Calculated properties

Q: What does PBEsol give for CdZn2O3 (Imm2) (+3% biaxial strain in the (001) plane)?
A: The average volume per atom is 13.2 A^3/atom.

Task: estimate the rSCAN result for Ti6BSi2 (P-62m, No. 189).
Answer: N(E) within ~0.2 eV of E_F 0.585 states/eV per atom

Q: What does r2SCAN give for Heusler MnNi2Ge (Fm-3m)?
A: The elastic tensor component C12 is 169.4 GPa, the elastic tensor component C44 is 90.26 GPa, the largest single-site spin moment (m_max) is 3.678 μ_B and the polycrystalline Poisson's ratio ν (Hill average) is 0.405.

Task: estimate the PBE result for RbLuSe2 (rubidium lutetium selenide) (R-3m, No. 166) (applied [11-20]–[1-100] shear of +6.75%).
Answer: strain energy E_s 11.44 meV per atom and tangential stress 1.809 GPa

Task: estimate the LDA result for intermetallic CoFe2Pt4Ni5 (Pmm2, No. 25).
Answer: magnetization M 1.02 μB/atom

Q: What does RPBE give for WS3 (tungsten sulfide) (P-42_1m, No. 113)?
A: The N(E) within ~0.4 eV of E_F is 0.594 states/eV per atom.

Task: estimate the PBEsol result for Ta2NbMoP4 (tantalum niobium molybdenum phosphide) (Pm, No. 6).
Answer: N(E) within ~0.2 eV of E_F 0.327 states/eV per atom

Q: What does PBEsol give for LaScNiO4 (lanthanum scandium nickel oxide) (I4mm, No. 107) (pressure: 6 GPa)?
A: The N(E) within ~0.2 eV of E_F is 0.258 states/eV per atom, the electron spin polarization in an energy window around E_F is -59.73 % and the largest single-site spin moment (m_max) is 0.271 μ_B.